Calculated properties

crystal  symmetry  case  functional  result
tetragonal VTa$_{9}$O$_{25}$  #82  -  HSE06  theoretical direct band gap 4.23 eV; crystal density 7.30 g/cm3; decomposition energy (negative if stable) -15 meV/atom
monoclinic Sc$_{5}$SiTe$_{5}$  #12  -  the Boltzmann equation for a metal (r2SCAN, scaled by Ziman's formula, with PBEsol's spin-orbit correction)  ρ$_{ph}$(77 K) from Ziman's formula (r2SCAN, with any SOC correction) 5.70 μΩ-cm
tetragonal IrCaSi  #129  -  r2SCAN  theoretical band gap 0.00 eV
orthorhombic Be$_{2}$NOF$_{5}$  #19  -  r2SCAN+rVV10  magnetic moment per atom 0.00 μB/atom
tetragonal Ca$_{4}$SrSe$_{3}$  #107  -  PBEsol  modulus of elasticity in shear 22 GPa; elastic modulus (E) 55 GPa
tetragonal Ni$_{4}$PaDy$_{3}$B$_{16}$  #119  -  r2SCAN  crystal density 7.80 g/cm3; decomposition energy (negative if stable) 3 meV/atom; Fermi-level density of states 0.38 per eV per atom
In2B3Se3  P-1  -  HSE06  theoretical direct band gap 1.88 eV
B19C2N19  R3m  no spin  HSE06  crystal density 3.54 g/cm3
rhombohedral ordered Ba$_{0.5}$Ca$_{0.5}$CdSnP$_{2}$  #160  temperature: 600, bands: hse06, carriers: holes, doping: 19  AMSET without the carriers' screening of phonons (r2SCAN's bands fitted to HSE06's, with spin-orbit coupling)  S (AMSET, p = 10¹⁹ cm⁻³, T = 600 K) 356 μV K⁻¹; maximum p-type power factor at 600 K from AMSET 14.7 μW/(cm K²); (S²σ)_max for hole doping along the highest-PF axis (AMSET, T = 600 K) 20.7 μW/(cm K²); p-type power factor anisotropy at 600 K (AMSET, best-axis peak over worst-axis value at the same doping) 6.1; figure of merit zT at 600 K and optimal hole doping, using an assumed value of κ$_{l}$ 0.65
TbYSe2  R-3m  -  r2SCAN  modulus of elasticity in shear 35 GPa; elastic modulus (E) 91 GPa
pyrochlore Pb2Ta2O7  Fd-3m  -  HSE06  E$_{form}$ -2.27 eV per atom
monoclinic In$_{4}$MgSe$_{7}$ (11$\bar{1}$)  #5  -  r2SCAN  E$_{surf}$ 0.48 J/m2